DFT results

At the HSE06 level, Ti2Cu2Nd2Ba2O11 (space group P4/mmm) (remark: 4f moments left out) shows a max abs(m) in Cu atomic spheres of 0.68 μ_B.
According to HSE06, PdCuCs2Cl6 (space group I4/mmm) has a max abs(m) in Pd atomic spheres of 0.55 μ_B.
According to HSE06, UTl2F7 (space group C2/c) has a max abs(m) in U atomic spheres of 0.86 μ_B.
At the HSE06 level, LiMnAlH6 (space group P21/c) shows a max abs(m) in Mn atomic spheres of 0.75 μ_B.
According to HSE06, VSn2TlCl8 (space group P-1) has a max abs(m) in V atomic spheres of 1.73 μ_B.
At the HSE06 level, BaCu2CdF8 (space group I422) shows a max abs(m) in Cu atomic spheres of 0.81 μ_B.
At the HSE06 level, Cu2PbNaCl6 (space group P1) shows a max abs(m) in Cu atomic spheres of 0.52 μ_B.
According to HSE06, Ga4NiMgO8 (space group R3m) has a max abs(m) in Ni atomic spheres of 1.70 μ_B.
At the HSE06 level, MnMoF6 (space group R-3) shows a max abs(m) in Mn atomic spheres of 4.27 μ_B and a max abs(m) in Mo atomic spheres of 1.10 μ_B.
At the HSE06 level, Fe2Rb3Cl9 (space group P-3m1) shows a max abs(m) in Fe atomic spheres of 4.02 μ_B and a max abs(m) in Cl atomic spheres of 0.14 μ_B.
According to HSE06, RbMgMoCl6 (space group P312) has a max abs(m) in Mo atomic spheres of 2.12 μ_B.
According to HSE06, La2Ce3AcN6 (space group C2/m) has a max abs(m) in Ce atomic spheres of 0.83 μ_B.
At the HSE06 level, CrCs2I2Cl2 (space group Cmce) shows a max abs(m) in Cr atomic spheres of 3.49 μ_B.
According to HSE06, chromium(III) sulphate (space group R-3) has a max abs(m) in Cr atomic spheres of 2.45 μ_B.
According to HSE06, HgNa2Cs3F9 (space group P-3m1) has a max abs(m) in Hg atomic spheres of 0.55 μ_B and a max abs(m) in F atomic spheres of 0.24 μ_B.
According to HSE06, FeLi2F6 (space group P4_2/mnm) has a max abs(m) in Fe atomic spheres of 3.31 μ_B and a max abs(m) in F atomic spheres of 0.13 μ_B.